Calculated properties

Within PBEsol, a neutral Ba vacancy (site 2 of 2) in Ba3ZrCr2O9 in P-3m1 (30-atom cell) is found to have a density of states within about 0.4 eV of the Fermi level of 0.408 states/eV per atom, a spin polarisation near the Fermi level of 90.70 %, a net spin moment of the cell of 6 μB and a largest spin moment on one atom of 1.448 μB.